DFT results

Compound, Case, Method, Remark, "per-cell gain in infrared absorption intensity, given as that of one equally tall line [km/mol]"
Q³ α-cristobalite SiO2(101) surface (4.9 SiOH nm⁻²), "gain peak (mostly the rock of CH3 bonded to N) in the infrared difference spectrum (after less before, reacting groups only, field normal to the surface, 20 cm-1 line width) of the step Hf-O-H* + Zr(NMe2)4 → Hf-O-Zr(NMe2)3* + HNMe2 (earlier: HfCl4 binds at O-H and loses Cl as HCl, then H2O replaces the grafted group's Cl with OH, releasing HCl (three times)), 1.6 nm² cell", r2SCAN+rVV10, not checked against measurements; the product may have lower forms, 29